Q: What does r2SCAN shifted to the HSE06 gap give for PtGdF7 (space group P21/c, monoclinic)?
A: The b-axis refractive index at 589 nm is 1.65, the refractive index n for 589 nm light polarised almost normal to the a–b plane is 1.65 and the refractive index n at 8° from [100] (λ = 589 nm) is 1.66.

Task: estimate the r2SCAN+U result for RhMgCuO4 (space group Imma, orthorhombic).
Answer: mean Bader effective charge Q_B of Cu 1.22 e, mean Bader effective charge Q_B of Mg 1.75 e, mean Bader effective charge Q_B of Rh 1.60 e and mean Bader effective charge Q_B of O -1.14 e

Q: What does DFT-r2SCAN give for CuBiNa2F8 (space group P-1, triclinic)?
A: The electron effective mass at 7° from [1−10] is 4.3 m₀ and the electron effective mass at 14° from [10−1] is 12 m₀.

Task: estimate the DFT-r2SCAN result for GaIn3Na4O8 (space group R-3m, rhombohedral).
Answer: electric field gradient V_zz at In 5.64 ×10²¹ V/m², EFG asymmetry parameter η at the In site 0.26, magnitude of C_Q(In) 105 MHz, maximum indium nuclear quadrupole resonance (NQR) frequency 17.4 MHz, electric field gradient V_zz at Ga 1.76 ×10²¹ V/m² and EFG asymmetry parameter η at the Ga site 0.00

Q: What does DFT-r2SCAN give for La5AlGe2 (space group I4/mcm)?
A: The calculated bandgap energy is 0.00 eV.

Q: What does r2SCAN+U give for CoLiNa3TeO6 (space group C2, monoclinic)?
A: The E_form is -1.76 eV atom⁻¹.

Q: What does DFT-r2SCAN give for RhZr2Y (space group Immm, orthorhombic)?
A: The R(450 nm) is 53 %, the R(550 nm) is 57 %, the R(633 nm) is 59 % and the R(650 nm) is 59 %.

Task: estimate the DFT-r2SCAN result for PdRuYGe2 (space group I-4m2, tetragonal).
Answer: R(450 nm) 39 %, R(550 nm) 43 %, R(633 nm) 58 % and R(650 nm) 60 %